With r²SCAN, we obtain for Th2AsS (P63/mmc) an electrical resistivity due to phonon scattering at 300 K along the least resistive direction of 21.16 uOhm cm, an electrical resistivity anisotropy ratio (max/min) of 4.54, an electrical resistivity due to phonon scattering at 77 K, calculated with Ziman's formula and the r2SCAN functional of 5.65 uOhm cm, a phonon-limited temperature coefficient of resistivity α (r2SCAN, 300 K) of 0.35 % per K, a τ_Drude (300 K, r2SCAN) of 11.3 fs and a plasma energy ħω_p (r2SCAN) of 3.88 eV.

Calculations on tetragonal ThCo2B2C (I4/mmm) with r²SCAN yield a phonon-limited resistivity at 300 K along the most conductive direction (r2SCAN) of 23.19 uOhm cm, a ratio of the largest to the smallest principal resistivity calculated with r2SCAN of 1.07, an electrical resistivity due to phonon scattering at 77 K, calculated with Ziman's formula and the r2SCAN functional of 3.32 uOhm cm, a phonon-limited temperature coefficient of resistivity α (r2SCAN, 300 K) of 0.41 % per K, a τ_Drude (300 K, r2SCAN) of 18.2 fs and a plasma energy ħω_p (r2SCAN) of 3.32 eV.

With an optimally tuned hybrid (PBE-based), we obtain for Li2ZrTeO6 (R3) a tuned fraction of short-range exact exchange of 26.6 % and a spread of the Wannier function used for tuning of 1.34 Å².

Calculations on Li4AgF5 (C2/m) with HSE yield a calculated Eg (direct) of 4.97 eV.

With r²SCAN, from the Fermi surface, we obtain for orthorhombic ThRuSn (Pnma) a mean free-carrier plasma frequency ωpl of 1.78 eV.

Calculations on monoclinic CsBi5Te8 (C2/m) (temperature: 300) with r²SCAN+rVV10 yield a four-phonon contribution to the total scattering rate of heat-carrying phonons at 300 K (BTE, r2SCAN) of 13 % and a phonon mean free path at 50% cumulative lattice thermal conductivity at 300 K (BTE, r2SCAN) of 10.7 nm.

Calculations on LuTe3 (Cmcm) with r²SCAN+rVV10 yield a magnetization M of 0.00 μ_B/atom.

Calculations on tetragonal Mg9NiCu8Sn9 (I-4m2) with r²SCAN yield a magnetization M of 0.00 μ_B/atom.

With r²SCAN, we obtain for cubic CaTh3As4 (Pm-3m) a magnetization M of 0.00 μ_B/atom.

Calculations on hexagonal Sc6RhTe2 (P-62m) with r²SCAN yield a formation energy of -0.87 eV/atom.

With a learned potential, harmonic, on a structure that the potential relaxed and DFT didn't, we obtain for cubic perovskite CsCaF3 (Pm-3m) a lowest zone-center optical phonon frequency (MLIP, imaginary shown as negative) of 97 cm-1, a maximum phonon frequency at Γ from a machine-learned interatomic potential (no NAC) of 396 cm-1, a phonon ω_min over cell-doubling q (ML potential, < 0 if imaginary) of 61 cm-1, a largest imaginary phonon frequency from a machine-learning potential (given as negative, 0 if none) of 0 cm-1, a phonon ω_max (MLIP) of 471 cm-1 and a mean phonon frequency ⟨ω⟩ (MLIP) of 198 cm-1.

With r²SCAN, we obtain for AuCl (I41/amd) an electron effective mass of 0.20 m_e.

With r²SCAN+rVV10, we obtain for CaCH (C2/m) a formation energy of -0.40 eV/atom.

Calculations on ilmenite-type ZnSnO3 (R-3) with r²SCAN yield an electron effective mass of 0.23 m_e.

Calculations on AlICl4 (C2/c) with r²SCAN+D4 yield a calculated energy band gap of 2.22 eV.

With r²SCAN, averaged at 300 K, we obtain for wurtzite BP an average effective mass of holes of 0.424 m_e.